Calculated properties

| formula | method | Al-C distance in the transition state (breaking bond) [Å] | magnitude of the transition state's imaginary frequency (rigid slab) [cm-1] | net Bader charge on the adsorbate in the transition state [e] | zero-point correction to the forward barrier [eV] |
|---|---|---|---|---|---|
| dissociation of adsorbed Al(CH$_3$)$_3$ into adsorbed Al(CH$_3$)$_2$ and CH$_3$ on Al/Cu-terminated η2-CuAl(001) (axis setting b < c < a) | rev-vdW-DF2 | 2.78 | 43 | -0.35 | -0.01 |